- α-cristobalite SiO₂(101) surface with 4.9 single silanol groups/nm², reaction O-WF5* + H2Se → O-WF4(SeH)* + HF (co-reactant's ligand exchange; following O-H* + WF6 → O-WF5* + HF; the grafted W is bonded to one O of the surface), 1.63 nm² cell: transition-state theory on HSE06-D3(BJ)//r²SCAN+rVV10 (remark: r2SCAN+rVV10 missed its lab check on barriers; a higher saddle may lie on the way) log10 of the rate constant of crossing the barrier in s⁻¹ (from the adsorbed state, 300 °C) 0.9, log10 of the rate constant of crossing the barrier in s⁻¹ (from the adsorbed state, 400 °C) 2.1
- otherwise H-covered Si(110), reaction Ga(CH3)2* + H* → GaCH3* + CH4(g) (elimination from an adsorbed fragment; the group's CH3 leaves with the other site's H, and its Ga atom bonds to that site) at two bonded surface atoms (Si-Ga(CH3)2 and Si-H), 1.25 nm² cell: transition-state theory on rev-vdW-DF2//r²SCAN+rVV10 (remark: not checked against measurements) log10 of the rate constant of crossing the barrier in s⁻¹ (400 °C) -1.1, log10 of the rate constant of crossing the barrier in s⁻¹ (600 °C) 2.1, log10 of the rate constant of crossing the barrier in s⁻¹ (800 °C) 4.2, log10 of the rate constant of crossing the barrier in s⁻¹ (1000 °C) 5.6
- H-terminated Ge(111) (one H per surface Ge atom), etch step (*Ge)GeF3 + HF(g) + H2O(g) → *GeH + GeF4(g) + H2O(g) (HF breaking the last Ge-Ge back bond, with H2O as the proton's relay; once the site has reacted with 2 HF), 1.25 nm² cell: transition-state theory on HSE06-D3(BJ)//r²SCAN+rVV10 (remark: r2SCAN+rVV10 missed its lab check on barriers; a barrierless path may exist; a lower path may exist; other bonds change too; the products lie above the transition state) log10 of the rate constant of crossing the barrier in s⁻¹ (from the adsorbed state, 25 °C) -23.2, log10 of the rate constant of crossing the barrier in s⁻¹ (from the adsorbed state, 250 °C) -8.3, log10 of the rate constant of crossing the barrier in s⁻¹ (from the adsorbed state, 600 °C) -0.3